First-principles data

Formula, Space group, Case, Theory, Remark, Result
HfIr2In, I4/mmm, "neutral Hf vacancy, 32-atom cell", GGA-PBEsol, -, density of states within about 0.4 eV of the Fermi energy 0.362 states/eV per atom
monoclinic Ti₃SnO₈, "P2, #3", "Cl_O center (site 2 of 4), site fraction 1/32", r²SCAN, -, "lattice constant a 4.632 Å; unit-cell parameter b 5.623 Å; c-axis length 5.028 Å; doped-site bond distance d_avg, averaged over the 3 nearest neighbours 2.366 Å; volume change per atom 2.478 %"
tetragonal Ca₂Pd₃AuGa₄, "P-4m2, #115", "Au_Ca⁰ center, 30-atom supercell, elemental reference states", r2SCAN+SOC, doubtful: it includes the strain energy of another functional's geometry, formation enthalpy 2.64 eV
monoclinic TiMoW₄PtAl, "Pm, #6", -, MACE-MPA-0 (machine-learned potential), -, cell volume per atom 15.7 Å^3/atom